TaPtSe3Te (space group Cm), -2.4% biaxial strain in the (100) plane by HSE06+D3(BJ) -> mean density of states in a window of roughly ±0.2 eV centred on E_F 0.407 states/eV per atom, strain energy 12.36 meV per atom, mean in-plane stress σ_∥ (positive = tensile) -3.808 GPa
tetragonal SrAgCuSi₂ (space group I4̄m2) by PBEsol -> mean density of states in a window of roughly ±0.2 eV centred on E_F 0.311 states/eV per atom, Voigt–Reuss–Hill shear modulus 51.72 GPa, modulus of elasticity (Hill average) 130.1 GPa, elastic modulus C11 156.6 GPa, elastic modulus C12 35.69 GPa, elastic modulus C13 66.24 GPa
cubic ScPdCuZn (space group F4̄3m) by mBEEF -> mean density of states in a window of roughly ±0.2 eV centred on E_F 0.487 states/eV per atom, average electron speed at the Fermi level 6.542 10⁵ m/s
tetragonal Mg₂ScSn (space group P4/mmm), +2.4% biaxial strain parallel to (001) by HSE06 -> mean density of states in a window of roughly ±0.2 eV centred on E_F 0.307 states/eV per atom, average electron speed at the Fermi level 7.697 10⁵ m/s, strain energy 11.15 meV per atom, mean in-plane stress σ_∥ (positive = tensile) 3.129 GPa
orthorhombic PdNi₃Si₄ (space group Amm2), +2% biaxial strain parallel to (100) by HSE12s -> mean density of states in a window of roughly ±0.2 eV centred on E_F 0.196 states/eV per atom
VCu (space group P4/mmm), on the lattice of VPt by r²SCAN -> mean density of states in a window of roughly ±0.2 eV centred on E_F 1.244 states/eV per atom, average electron speed at the Fermi level 3.239 10⁵ m/s
tetragonal CaFe₂Si₂ (space group I4/mmm), -2% strain applied along the [100] axis by r²SCAN -> mean density of states in a window of roughly ±0.2 eV centred on E_F 0.424 states/eV per atom, spin polarization near E_F 46.62 %, max. atomic spin moment m_s 2.249 μ_B, strain energy 1.324 meV per atom, longitudinal stress in uniaxial tension (+) or compression (−) -1.490 GPa
cubic TiTaNb₂ (space group F4̄3m) by rVV10 -> mean density of states in a window of roughly ±0.2 eV centred on E_F 1.867 states/eV per atom, average electron speed at the Fermi level 3.982 10⁵ m/s
SrMgZnGa2 (space group I-4m2), at 3 GPa by HSE06 -> mean density of states in a window of roughly ±0.2 eV centred on E_F 0.371 states/eV per atom
orthorhombic platinum ditelluride (space group Pnnm) by optB88-vdW -> mean density of states in a window of roughly ±0.2 eV centred on E_F 0.698 states/eV per atom
orthorhombic NiCuAl (space group Cmcm), -1.2% biaxial strain parallel to (010) by r²SCAN -> mean density of states in a window of roughly ±0.2 eV centred on E_F 0.282 states/eV per atom, strain energy 3.458 meV per atom, mean in-plane stress σ_∥ (positive = tensile) -4.107 GPa
tetragonal WNi₂Al₃ (space group P4/mmm) by optB88-vdW -> mean density of states in a window of roughly ±0.2 eV centred on E_F 0.384 states/eV per atom
cubic AgCuSb (space group F4̄3m), under biaxial strain of -4.5% in the (001) plane, other dimensions fixed by PBEsol -> mean density of states in a window of roughly ±0.2 eV centred on E_F 0.299 states/eV per atom, average electron speed at the Fermi level 10.74 10⁵ m/s, strain energy 56.24 meV per atom, mean in-plane stress σ_∥ (positive = tensile) -12.11 GPa
SrCdZn2In (space group Imm2) by OFR2 -> mean density of states in a window of roughly ±0.2 eV centred on E_F 0.464 states/eV per atom
orthorhombic Nb₅Al₃ (space group Cmmm), at the lattice parameters of Nb₅In₃ by rSCAN -> mean density of states in a window of roughly ±0.2 eV centred on E_F 0.679 states/eV per atom
orthorhombic WRuIrCu (space group Pmmm) by PBEsol -> mean density of states in a window of roughly ±0.2 eV centred on E_F 0.561 states/eV per atom, average electron speed at the Fermi level 3.685 10⁵ m/s, Voigt–Reuss–Hill shear modulus 122.2 GPa, modulus of elasticity (Hill average) 323.5 GPa, orientationally averaged unscreened plasma frequency 4.173 eV, ρ × λ (directional average) 13.93 10⁻¹⁶ Ω m²
T′-La2CuO4 (space group I4/mmm) by LDA -> mean density of states in a window of roughly ±0.2 eV centred on E_F 0.133 states/eV per atom
orthorhombic NbMo₂Ir (space group Ama2) by PBEsol -> mean density of states in a window of roughly ±0.2 eV centred on E_F 1.070 states/eV per atom, Voigt–Reuss–Hill shear modulus 116.5 GPa, modulus of elasticity (Hill average) 306.9 GPa, Poisson's ratio (Voigt–Reuss–Hill average) 0.317, polycrystalline longitudinal sound velocity 5.854 km/s, polycrystalline transverse sound velocity 3.028 km/s
tetragonal ScZrAu₆ (space group P4/mmm), at the lattice parameters of ScZrRh₆ by WC -> mean density of states in a window of roughly ±0.2 eV centred on E_F 0.852 states/eV per atom
purple plague (gold dialuminide) by r²SCAN+SOC -> mean density of states in a window of roughly ±0.2 eV centred on E_F 0.286 states/eV per atom, average electron speed at the Fermi level 10.65 10⁵ m/s
ScZr2Al (space group I-4m2) by vdW-DF -> mean density of states in a window of roughly ±0.2 eV centred on E_F 0.795 states/eV per atom, average electron speed at the Fermi level 2.440 10⁵ m/s
orthorhombic Li₂Ga (space group Cmcm), +2% strain applied along the [010] axis by HSE06 -> mean density of states in a window of roughly ±0.2 eV centred on E_F 0.200 states/eV per atom, strain energy 0.830 meV per atom, longitudinal stress in uniaxial tension (+) or compression (−) 0.764 GPa
tetragonal HfZr₂VN₄ (space group I4/mmm) by PBEsol (remark: not the ground state) -> mean density of states in a window of roughly ±0.2 eV centred on E_F 0.457 states/eV per atom, spin polarization near E_F 26.65 %, max. atomic spin moment m_s 1.332 μ_B
trigonal Ga₃AlP₂Sb₂ (space group P3m1), at the lattice parameters of Ga₃AlP₂As₂ by PBEsol -> mean density of states in a window of roughly ±0.2 eV centred on E_F 0.066 states/eV per atom
orthorhombic Hf₂CoN (space group Cmcm) by HSE06 -> mean density of states in a window of roughly ±0.2 eV centred on E_F 0.372 states/eV per atom
ScAlNAs (space group R3m) by rev-vdW-DF2 -> mean density of states in a window of roughly ±0.2 eV centred on E_F 0.218 states/eV per atom
trigonal CaMn₂As₂ (space group P3̄m1), +3% biaxial strain parallel to (0001) by r²SCAN (remark: not the ground state) -> mean density of states in a window of roughly ±0.2 eV centred on E_F 0.211 states/eV per atom, spin polarization near E_F -56.60 %, max. atomic spin moment m_s 4.513 μ_B, strain energy 15.02 meV per atom, mean in-plane stress σ_∥ (positive = tensile) 3.492 GPa
tetragonal TiTaNb₂N₄ (space group P4mm) by r²SCAN+SOC -> mean density of states in a window of roughly ±0.2 eV centred on E_F 0.431 states/eV per atom
Sr2CaInN3 (space group P4/mmm) by r²SCAN -> mean density of states in a window of roughly ±0.2 eV centred on E_F 0.233 states/eV per atom
ScSb2 (space group I4/mcm) by MS-B86bl -> mean density of states in a window of roughly ±0.2 eV centred on E_F 0.657 states/eV per atom
tetragonal CoAl₂ (space group I4/mmm), at the lattice parameters of RuAl₂ by optPBE-vdW -> mean density of states in a window of roughly ±0.2 eV centred on E_F 0.625 states/eV per atom, average electron speed at the Fermi level 2.653 10⁵ m/s
YPt3P (space group P4mm) by PBEsol+SOC -> mean density of states in a window of roughly ±0.2 eV centred on E_F 0.477 states/eV per atom